Computed values

With r²SCAN, we obtain for SrRh$_5$P$_3$ (Cmcm) a plasma frequency ω$_p$ of 2.05 eV, a √⟨v_F²⟩ of 2.85 ×10⁵ m/s, a product of resistivity and mean free path of 35.5 ×10⁻¹⁶ Ω m², a smallest principal plasma frequency of 1.87 eV, a plasma frequency along the direction where it is highest of 2.19 eV and a ρ$_{0λ}$ along the best axis of 31.5 ×10⁻¹⁶ Ω m².
Calculations on SrMg$_2$Pd$_2$ (I4/mmm) with r²SCAN yield a plasma frequency ω$_p$ of 5.15 eV, a √⟨v_F²⟩ of 8.09 ×10⁵ m/s, a product of resistivity and mean free path of 15.7 ×10⁻¹⁶ Ω m², a smallest principal plasma frequency of 4.92 eV, a plasma frequency along the direction where it is highest of 5.60 eV and a ρ$_{0λ}$ along the best axis of 13.8 ×10⁻¹⁶ Ω m².